First-principles data

| crystal | space group | case | functional | remark | total magnetic moment per atom [μ_B/atom] |
|---|---|---|---|---|---|
| AlMn₂Sb | - | film, in (100) orientation,, about 10 Å thick, orientation given in the ordered crystal's axes, with lead in place of the outermost antimony | DFT (r2SCAN) | - | 1.61 |
| rhombohedral copper chromium disulfide (112̄0) | R3m | 6.9 Å slab | DFT (r2SCAN) | - | 0.75 |
| Co | Fm-3m | (111) surface, 16.0 Å film | DFT (PBEsol) | - | 1.69 |
| rhombohedral AgCo (112̄0) | R3̄m | 9.5 Å slab | WC | - | 0.90 |
| tetragonal Cu₂SiO₄ | I4₁/amd | - | vdW-DF-cx | - | 0.00 |
| L12 Ni₃Mn (111) | Pm3̄m | 8.2 Å slab | DFT (PBE) | - | 1.35 |
| rhombohedral chromium silicon tritelluride | R3̄ | isolated sheet, layer count 1 | r2SCAN+D3(BJ) | - | 0.60 |
| trigonal TiMnAsSb (112̄0) | P3m1 | 3.7 Å slab | DFT (PBE) | - | 1.10 |
| trigonal diiron silicide (101̄0) | P3̄m1 | 6.8 Å slab | DFT (PBE) | - | 1.12 |
| rhombohedral CuCo (112̄0) | R3̄m | 4.9 Å slab | AM05 | - | 0.84 |
| tetragonal MnNaP (100) | P4/nmm | 9.3 Å slab | DFT (PBEsol) | - | 0.61 |
| hexagonal Co₉RhIr₂ | P6̄2m | - | RPBE | - | 1.39 |
| trigonal Ni₂Co₃Ru | P3m1 | - | vdW-DF2 | - | 0.93 |
| VNbO4 | I41md | - | WC | - | 0.33 |
| rutile VO2 | P42/mnm | (100) surface, 9.1 Å film | RPBE | - | 0.33 |
| SbVTe₂Se₂ | - | isolated sheet | hybrid DFT (HSE06) | - | 0.22 |
| monoclinic FeKSe₂ (001) | C2/c | 10.4 Å slab | DFT (PBE) | not the ground state | 0.66 |
| rhombohedral FeBiLaScO₆ | R3 | - | PBE+U | not the ground state | 0.50 |
| L12 GaFe₃ (111) | Pm3̄m | 4.2 Å slab | DFT (PBEsol) | - | 1.81 |
| FeMgClBr₃ | - | isolated sheet | DFT (PBEsol) | - | 0.67 |
| monoclinic Co₅Fe₂ (100) | C2/m | 3.9 Å slab | DFT (LDA) | - | 2.05 |
| CuRu3 | Pm-3m | - | vdW-DF-cx | - | 0.33 |
| tetragonal FeMnNi₂ (110) | P4/mmm | 7.4 Å slab | WC | - | 1.97 |
| L12 Pt₃Mn (111) | - | 6.7 Å slab | DFT (LDA) | - | 1.05 |
| LiMnAs | P4/nmm | - | DFT (PBE) | not the ground state | 0.54 |
| rutile chromium(IV) oxide (100) | - | 6.7 Å slab | DFT (PBE) | - | 0.67 |
| CoPtNiAl3 | Amm2 | (010) surface, 6.2 Å film | DFT (PBEsol) | - | 0.00 |
| monoclinic PtVSSe₃ | Pm | isolated sheet, layer count 1 | PBE+D3(BJ) | - | 0.15 |
| O3-type sodium thiochromite (112̄0) | R3̄m | 3.5 Å slab | DFT (PBE) | - | 0.75 |
| triclinic VNbTi₂O₈ | P1 | - | DFT (PBE) | - | 0.17 |
| cubic FeCo₃ (111) | Pm3̄m | 6.0 Å slab | DFT (PBEsol) | - | 1.86 |
| BaCo2As2 | I4/mmm | (101) surface, 3.7 Å film | DFT (PBEsol) | doubtful | 0.35 |